DFT results

## ordered Ge0.2Si0.8 (R3m, No. 160), neutral vacant Ge site (VGe) (site 1 of 2), in the silicon-rich limit, using a cell of 30 atoms
DFT (PBE) results
remark: doubtful: it includes the strain energy of another functional's geometry
E_f: 3.2 eV

## HfCoNiSi2 (C2/m), neutral Ni vacancy, 30-atom cell, from the pure elements
PET-OMat-S (machine-learned potential) results
E_f: 1.2 eV

## AlGa3N2P2 (P3m1, No. 156), neutral Al-on-Ga antisite defect (AlGa) (site 1 of 3), (0001) biaxial strain ε = +2.4%, 32-atom cell, relative to the pure elements
PET-OMAD-S (machine-learned potential) results
E_f: -1.1 eV

## WMoN2 (P63/mmc), neutral N vacancy, 32-atom cell, from the pure elements
DFT (r2SCAN) results
E_f: 1.7 eV